{"formula": "MgZn2S3", "sg": "Cm", "case": "(010) surface, 5.7 Å film", "xc": "SCAN", "conduction band minimum below the vacuum level [eV]": 2.89}
{"formula": "θ-Al2Cu", "sg": "I4/mcm", "case": "(101) surface, 9.4 Å film", "xc": "LDA", "calculated E_gap [eV]": 0.00, "lab value": "bulk Al2Cu (Al2Cu type, I4/mcm): band gap = 0 eV (a metal, no gap)"}
{"formula": "orthorhombic ordered Ba0.5Ca0.5LiZn", "sg": "Amm2, no. 38", "xc": "SevenNet-0 (machine-learned potential)", "Voigt–Reuss–Hill shear modulus [GPa]": 6.78, "VRH-averaged elastic modulus E [GPa]": 18.28, "maximum zone-centre vibrational frequency of the computational cell [cm⁻¹]": 302.5}
{"formula": "trigonal ordered Cd0.75Zn0.25S0.5Se0.5", "sg": "P3m1, no. 156", "xc": "LDA", "calculated maximum gap around the Fermi energy [eV]": 0.598, "calculated electronic gap between occupied and empty levels [eV]": 0.598}
{"formula": "hexagonal OTe2Y2", "sg": "P-6m2, no. 187", "case": "(11-20) facet, film thickness 6.0 Å", "xc": "PBE", "ionization potential (IP) [eV]": 4.29}
{"formula": "ZrN", "sg": "P63/mmc", "case": "B substituting for N, under +0.8% of biaxial strain in the (0001) plane, 1 in 18", "xc": "LAK", "DOS within ~0.4 eV of EF [states/eV per atom]": 0.262}
{"formula": "rhombohedral ordered ZnS0.2Se0.4Te0.4", "sg": "R3m, no. 160", "case": "(11-20) facet, film thickness 8.3 Å", "xc": "PBE", "conduction band minimum below the vacuum level [eV]": 3.77}
{"formula": "Bi2O2S", "sg": "P-3m1", "case": "neutral Bi interstitial, 30-atom cell", "xc": "PBEsol", "max. displacement of host atoms [angstrom]": 2.664}
{"formula": "trigonal ordered InSe0.5S0.5", "sg": "P-3m1, no. 164", "case": "two-dimensional (2D) nanosheet, 1 layer thick", "xc": "HSE06@PBE", "remark": "doubtful", "conduction band minimum below the vacuum level [eV]": 4.12}
{"formula": "orthorhombic ordered TaAs0.5P0.5", "sg": "Imm2, no. 44", "case": "(100) facet, film thickness 5.0 Å", "xc": "PBEsol", "DOS within ~0.2 eV of EF [states/eV per atom]": 0.706}
{"formula": "4H-CSi", "case": "neutral Vac_C (site 1 of 2), 32-atom simulation cell", "xc": "HSE06", "calculated maximum gap around the Fermi energy [eV]": 1.398, "calculated electronic gap between occupied and empty levels [eV]": 0.241, "lab value": "undoped CSi (4H, P63mc): band gap = 3.1 eV (298 K)"}
{"formula": "phi-AgIn2", "sg": "I4/mcm, no. 140", "case": "(101) facet, film thickness 6.7 Å", "xc": "PET-MAD-S 1.6 (machine-learned potential)", "surface energy σ [J m⁻²]": 0.58}